Q: What does PBEsol+DMFT give for cubic palladium(II) selenide [Fm-3m]?
A: The largest lasting moment of a d shell in the paramagnet is 0.067 μB, the largest instantaneous moment of a d shell is 0.896 μB and the mass enhancement of the quasiparticles is 1.108.

Q: What does PBEsol+DMFT give for orthorhombic TaV2WTe8 [Imm2] (on the lattice of TaNb2WTe8)?
A: The largest lasting moment of a d shell in the paramagnet is 0.934 μB, the largest instantaneous moment of a d shell is 2.086 μB and the mass enhancement of the quasiparticles is 1.716.

Task: estimate the PBEsol+DMFT result for monoclinic divanadium pentasulfide [P2_1/m] (-0.5% uniaxial strain along [010]).
Answer: largest lasting moment of a d shell in the paramagnet 0.067 μB, largest instantaneous moment of a d shell 1.752 μB and mass enhancement of the quasiparticles 1.160

Task: estimate the PBEsol+DMFT result for tetragonal CrPt6Sn [P4/mmm] (on the lattice of CrRh6Sn).
Answer: largest lasting moment of a d shell in the paramagnet 3.073 μB and largest instantaneous moment of a d shell 3.415 μB